## ScAg8Zn2 intermetallic in C2/m, (1 1 0) face, 7.9 Å film
r²SCAN results
average nearest-neighbour interatomic distance: 2.739 angstrom
film thickness t from the outermost nuclear positions: 7.222 angstrom
shortest interatomic distance: 2.703 angstrom

## YHOS in P21/m, (010) surface, 3.9 Å film
HSE06 results
calculated band-gap energy: 4.16 eV

## Ba3MgAg2 in P4/mmm, neutral Ag-on-Mg antisite, 24-atom cell
HSE06 results
density of states within about 0.4 eV of the Fermi energy: 0.793 states/eV per atom

## magnesium manganese iridium boride (Mg2MnIr5B2) in P4/mbm, Pd incorporated on the Ir sublattice (Pd(Ir)) (4-fold site), 1 in 20
vdW-DF2 results
remark: not the ground state; doubtful: it includes the strain energy of another functional's geometry
energy of substitution: 0.50 eV

## Mo3Ga4 in Immm
r²SCAN results
mass density: 8.974 g/cc
average nearest-neighbour interatomic distance: 2.560 angstrom
a-axis lattice constant: 2.701 angstrom
unit cell dimension b: 4.440 angstrom
c-axis length: 17.49 angstrom
mean nearest-neighbour (NN) distance of gallium for a coordination number of 2: 2.538 angstrom

## Mg2HfPt3 intermetallic in P-3m1, neutral Pt-on-Hf antisite defect (Pt(Hf)), 36-atom cell, from the pure elements
LDA results
remark: doubtful: it includes the strain energy of another functional's geometry
defect formation energy: 2.12 eV

## As4BeMgPbSn in I-4
PBE0 results
atomic volume: 25.2 Å³/atom

## HfCu2Al intermetallic in P6_3/mmc
HSE12s results
density of states within about 0.4 eV of the Fermi energy: 0.283 states/eV per atom

## LuSi in P21/m
HISS results
atomic volume: 19.9 Å³/atom

## AcO6ScTe in P312
r²SCAN results
atomic volume: 14.8 Å³/atom

## pyrite-type GeN2(0 0 1) surface in Pa-3, 7.0 Å film
MACE-MPA-0+D3(BJ) (machine-learned potential) results
E_surf: 1.26 J/m2

## iridium gold telluride (Ir2AuTe4) in Fd-3m, I incorporated on the Te sublattice (I(Te)), 1 in 32
HSE06 results
energy of substitution: 0.47 eV

## InAl4P2As3 in Cm, (010) surface, 8.0 Å film
SCAN+rVV10 results
calculated lowest direct bandgap: 1.762 eV

## Ir4InSe8 in F-43m
MS-PBEl results
density of states within about 0.4 eV of the Fermi energy: 0.506 states/eV per atom

## Ti4AuIn3 intermetallic in P4/mmm, (1 1 0) face, 4.2 Å film
HISS results
remark: doubtful: it includes the strain energy of another functional's geometry
E_surf: 1.51 J/m2

## BaPtZn3 in Cmc21, (110) surface, 8.1 Å film
MS-PBEl results
remark: doubtful
density of states within about 0.2 eV of the Fermi energy: 0.321 states/eV per atom

## Ni2AgAl3 intermetallic in P4/mmm, (1 1 0) face, 10.2 Å film
HSE06 results
remark: doubtful: it includes the strain energy of another functional's geometry
E_surf: 1.43 J/m2

## rhombohedral BiI3 in R-3
r2SCAN+D3(BJ) results
VRH shear modulus G: 6.36 GPa
E_Hill: 15.94 GPa
elastic tensor component C11: 23.51 GPa
elastic tensor component C12: 7.39 GPa
elastic tensor component C13: 4.92 GPa
elastic tensor component C33: 17.08 GPa

## silver zinc fluoride (Ag3Zn2F8) in C2/m, (0 1 0) face, 9.6 Å film
r²SCAN results
E_vac − EF: 6.88 eV

## Mn3Ga intermetallic in P6_3/mmc
HSE12s results
remark: not the ground state; doubtful: the cells may be in different spin or electronic states, so their differences needn't come from the stated change
magnetization M: 2.77 Bohr magnetons per atom
observed: Mn3Ga (tetragonal D0_22, I4/mmm): saturation moment per atom = 0.25 μB (approximate value)

## RbSnCl3 in Amm2, (010) surface, 7.6 Å film
HSE06 results
remark: doubtful: the cells may differ in a second way, such as a distortion that only some of them made, so their differences needn't come from the stated change
ionization potential (IP): 6.12 eV

## Sc3AuGa2 in P4/mmm, (110) surface, 7.2 Å film
GGA-PBEsol results
remark: doubtful
density of states within about 0.2 eV of the Fermi energy: 0.920 states/eV per atom

## AlHO4Sr3 in I4/mcm
HSE06 results
calculated largest eigenvalue gap in the neighborhood of the Fermi level: 6.043 eV
calculated E_LUMO − E_HOMO: 6.043 eV

## ruthenium platinum nickel germanide (Ru3PtNi3Ge4) in P3m1
r²SCAN results
density of states within about 0.4 eV of the Fermi energy: 0.690 states/eV per atom

## InGa3Se4Te2 in Cm
r²SCAN results
formation enthalpy: -0.57 eV atom⁻¹

## scandium nickel silicide (Sc2Ni3Si) in P6_3/mmc
GGA-PBEsol results
density of states within about 0.4 eV of the Fermi energy: 0.609 states/eV per atom
VRH shear modulus G: 83.85 GPa
E_Hill: 213.7 GPa
elastic tensor component C11: 293.6 GPa
elastic tensor component C12: 81.15 GPa
elastic tensor component C13: 91.21 GPa

## Y5Au2Sb in I4/mcm
LDA results
density of states within about 0.4 eV of the Fermi energy: 0.941 states/eV per atom

## zinc-blende GaN in F-43m
HSE06 results
median ħω of optical transitions: 9.469 eV

## hafnium zirconium titanium sulfide (Hf2ZrTi2S10) in C2/m
SevenNet-0+D3(BJ) (machine-learned potential) results
atomic volume: 20.1 Å³/atom

## MgScRhPd intermetallic in F-43m, (1 1 0) face, 8.9 Å film
vdW-DF3-opt1 results
remark: doubtful
density of states within about 0.2 eV of the Fermi energy: 0.492 states/eV per atom

## MgCu2SnSe4 in P-42m, I substituting for Se, 6.25% I
GGA-PBEsol results
density of states within about 0.4 eV of the Fermi energy: 0.146 states/eV per atom

## vanadium tantalum molybdenum sulfide (V2TaMoS8) in Imm2
LDA results
spin polarization near the Fermi level: -7.97 %
largest atomic spin magnetic moment: 0.662 μB